Simulation summary

r2SCAN+rVV10 predicts that CaGa₂I₆ (R3) has a theoretical density of 4.37 g/cc, an energy above the convex hull of competing phases of -17 meV/atom and a cohesive energy per atom of 2.85 eV/atom.

DFT (r2SCAN) predicts that the (110) facet of Zr₃Zn₂O (P4₁32) has an E_surf of 1.69 J/m².

When V2N (P-31m) is measured, the density is 5.99 g/cm³ (specific gravity). DFT (r2SCAN) gives beta-divanadium nitride (P3̄1m) a theoretical density of 6.21 g/cc, a cohesive energy per atom of 5.80 eV/atom and a D(E_F) of 0.517 per eV per atom.

DFT (r2SCAN) gives MnV₂TeO₇ (P1̄) a theoretical density of 4.62 g/cc, an energy above the convex hull of competing phases of 18 meV/atom and a cohesive energy per atom of 5.30 eV/atom.

hybrid DFT (HSE06) predicts that Sr4CoNbO8 (Cmmm) has a calculated E_g^dir of 3.69 eV.

Measurements on CaMgSi2O6 (C2/c) find a density of 3.277 g/cm³ (diopside, 298 K, X-ray diffraction). DFT (r2SCAN) predicts that clinopyroxene calcium magnesium metasilicate has a theoretical density of 3.27 g/cc, an energy above the convex hull of competing phases of -16 meV/atom and a cohesive energy per atom of 6.21 eV/atom.

DFT (r2SCAN) gives discandium carbide (Sc₂C) (R3̄m) (spin polarization neglected) a theoretical density of 3.18 g/cc, a cohesive energy per atom of 5.80 eV/atom and a D(E_F) of 0.643 per eV per atom.

RPBE gives Zr₃TaN₂ (Cmcm) a DFT-RPBE adsorption energy E_ads of H of -1.038 eV.

G0W0@r2SCAN (with r2SCAN's spin-orbit coupling added) predicts that BaSiN₂ (Cmce) has a calculated energy difference between the lowest direct and fundamental quasiparticle gaps (G₀W₀ including spin–orbit coupling) of 0.15 eV.

DFT (r2SCAN) predicts that TaCuGa (Cmcm) has a K_0 of 191 GPa.

DFT (r2SCAN) predicts that the (321) facet of Zr₂Pt (I4/mcm) has a workfunction of 3.75 eV.

r2SCAN+rVV10 gives La₅In₃ (I4/mcm) a magnetization M of 0.12 μB per atom.

r2SCAN+rVV10 gives the (100) facet of A15 Ta₃Sn an E_surf of 2.56 J/m².

DFT (r2SCAN) predicts that TiMnIr₂ (P4/mmm) has a transport spin polarisation P_t (negative for minority spin) of 0.00 %, a lowest Drude plasma frequency in any crystal direction of 3.46 eV, a maximum plasma frequency over all directions of 4.92 eV, a ρ × λ of 17.4 10⁻¹⁶ Ω m², a best-axis ρλ product of 11.8 10⁻¹⁶ Ω m² and a product of bulk resistivity and mean free path along the least favourable axis of 23.0 10⁻¹⁶ Ω m².

hybrid DFT (HSE06) gives lanthanum orthoantimonate (LaSbO₄) (C2/c) an average volume per atom of 13.9 Å3/atom.

revTPSS gives Ba₆Ag₅ (Immm) an E_form of -0.10 eV/atom.

DFT (r2SCAN) predicts that NaAgO (I4/mmm) has an E_form of -0.92 eV/atom.

the study of a defect (r2SCAN, against HSE06's band edges) gives Sn-site vanadium in La₃SnO₆ (R3̄) a defect formation enthalpy at mid-gap E_F under the growth conditions most favourable to the defect of 0.10 eV.

DFT (r2SCAN) predicts that a neutral Y vacancy in YAgGa (C2/m) has a vacancy-induced change in total magnetic moment of 0.00 μB.

derived from HSE06, and from the study of a defect (r2SCAN+rVV10, against HSE06's band edges) predicts that C on As's site in NdAsO4 (I41/a) has a formation energy of the ionized C dopant with the Fermi level at the valence band maximum of 5.37 eV.

DFT (r2SCAN) predicts that Ge₃P₄ (P4̄3m) has a hydrogenic donor binding energy of 18.1 meV, an orbit radius of a donor electron in the hydrogenic model of 25.2 angstrom and a static relative permittivity ε_r screening a point charge of 15.7.

DFT (r2SCAN) predicts that BaAuZn2Ge (I4mm) has an average volume per atom of 22.0 Å3/atom.

r2SCAN+rVV10 predicts that Nd₆Ge₃Se₁₄ (P3) has a theoretical density of 6.17 g/cc and an energy above the convex hull of competing phases of -12 meV/atom.

DFT (r2SCAN) predicts that Sr₂Pd₅As₃ (Ibam) has an average volume per atom of 20.0 Å3/atom.